Calculated properties

formula & space group & theory & result \\
\hline
C12H6N4O2S2 & P21/c, monoclinic & r²SCAN+rVV10 & field gradient Vzz (O) 13.7 ×10²¹ V/m²; field gradient's asymmetry (O) 0.22; quadrupole coupling size (O) 8.50 MHz; highest NQR line (O) 2.52 MHz; field gradient Vzz (S) 16.7 ×10²¹ V/m²; field gradient's asymmetry (S) 0.49 \\
Cs2PbF6 & P-3m1, trigonal & r2SCAN & electrons per atom (filled shells, F 2p) 5.6; band centre from the valence band top (filled shells, F 2p) -0.68 eV \\
SrThN2 & P63/mmc, hexagonal & r²SCAN shifted to the HSE06 gap & refractive index at 589 nm (across c) 2.91; refractive index at 589 nm (along c) 2.78 \\
C7H3F3O2 & P21/c, monoclinic & r²SCAN+rVV10 & nearest neighbours (H–O) 1.02 Å; nearest neighbours (C–H) 1.08 Å; nearest neighbours (C–O) 1.24 Å; nearest neighbours (C–F) 1.33 Å; nearest neighbours (C–C) 1.38 Å \\
AgAuZn & Cm, monoclinic & r2SCAN & unscreened plasma energy of free electrons 8.61 eV; least unscreened plasma energy over polarisations 8.18 eV; plasmonic quality −ε1/ε2 at 633 nm 2.8; sunlight absorbed by an opaque piece 16 %; daylight through a 10 nm film 41 %; width of hyperbolic range 0.00 eV \\
Sr2MgZn4Si3 & P-4m2, tetragonal & r2SCAN & nearest neighbours (Zn–Si) 2.47 Å; nearest neighbours (Mg–Zn) 2.64 Å; nearest neighbours (Sr–Si) 3.22 Å \\
Ba2AgInTe5 & Cmc21, orthorhombic & r²SCAN+rVV10 & electrons per atom (filled shells, Ag 4d) 9.9; band centre from the valence band top (filled shells, Ag 4d) -4.02 eV; electrons per atom (filled shells, Ba 5p) 6.0; band centre from the valence band top (filled shells, Ba 5p) -13.29 eV; electrons per atom (filled shells, In 5s) 1.1; band centre from the valence band top (filled shells, In 5s) -6.09 eV \\
Pd8AgGe2 & Immm & r2SCAN & states at the Fermi level per eV per atom of its element (Pd 4d) 0.30; states at the Fermi level per eV per atom of its element (Ag 4d) 0.13; states at the Fermi level per eV per atom of its element (Ge 4s) 0.095; states at the Fermi level per eV per atom of its element (Ge 4p) 0.39 \\